Computed values

We ran r2SCAN+U on SrGe2VO7 [No. 5] and found that its magnetic ordering (Curie) temperature is 9.9 K, its T_MFA is 14 K, its Curie-Weiss temperature θ_CW is 14 K, its magnon energy bandwidth is 13 meV, its quadratic spin-wave dispersion coefficient is 31 meV Å² and its exchange constant A is 0.09 pJ/m.
When Ba2MgAg3Zn4 [No. 115] is calculated with r2SCAN, the electronic density of states at the Fermi level N(E_F) is 0.51 per eV per atom.